DFT results

compound; symmetry; system; method; remark; result
α-hexacelsian (BaAl2Si2O8); -; -; DFT-r2SCAN; without LO-TO splitting; top optical phonon 1177 cm⁻¹
Mg2STe; P3m1; +0.75% biaxial strain in the (0001) plane; mTASK; -; calculated band gap 4.43 eV
LuOF; Pnma; on the lattice of ScOF; DFT-PBEsol; -; "mean distance to the nearest neighbour 2.129 Å; mean distance from the Lu site to its 7 nearest neighbours 2.164 Å"
CdAlBiS; R3m; -; DFT-PBEsol; -; "shear modulus (Hill average) 19.00 GPa; Young's modulus (Hill average) 50.36 GPa; elastic constant C11 78.05 GPa; elastic constant C12 35.22 GPa; elastic constant C13 29.39 GPa; elastic constant C33 88.00 GPa"
RhPtZnSn; Pmmm; -; DFT-HSE06; -; bulk modulus 183 GPa
Hf2HgI2Br2; C2/m; -; DFT-HSE06; doubtful: it relaxed to a cell whose proportions differ from the given one's by over 8%; mean electron mass 0.58 electron masses
layered LiNbO2; -; -1% uniaxial strain along [11-20]; DFT-HSE06; -; calculated band gap 2.34 eV
LiLuS2; R-3m; -; DFT-PBEsol; -; mean electron mass 0.40 electron masses
Cd4ZnS4Se; R3m; +3.6% biaxial strain in the (0001) plane; DFT-PBEsol; doubtful; "mean electronic relative permittivity 6.822; long-wavelength refractive index (mean over directions) 2.612"
Mg2ZnC3N6; C2/m; at 8 GPa; BEEF-vdW; -; calculated smallest direct gap 3.403 eV
Sr2BaPbS4; P2/m; -; WC; -; calculated band gap 2.35 eV
β-V2O5; P21/m; +1.2% uniaxial strain along [100]; r2SCAN+D3(BJ); -; lowest optical phonon at the zone centre (negative if imaginary) 92.00 cm⁻¹